compound; case; method; remark; kB T² d ln k/dT for the reaction from the adsorbed state at 250 °C [eV]; log10(A / s⁻¹) for the reaction from the adsorbed state at 250 °C; log10 k_fwd (k_fwd in s⁻¹, adsorbed reactant) at 250 °C; log10 of the backward rate constant (s⁻¹) at 250 °C; log10(forward TOF / s⁻¹) at 250 °C, without the back reaction
amorphous MoO3 with 4.1 OH per nm² (a model of molybdenum's native oxide), carrying the product of Ru(chd)(CO)3 → Ru(chd)(CO)2* + CO; reaction Ru(chd)(CO)2* + H2 → RuH(chd)(CO)2* + H* (with that H on an atom that held the fragment), 1.46 nm² supercell, gas pressure 10 Pa; transition-state theory on r²SCAN+rVV10; "not checked against measurements; a spin crossing wasn't calculated; one patch of a glass that a learned potential made; the precursor's own reaction is doubtful"; 0.49; 11.8; 7.1; 1.6; -1.8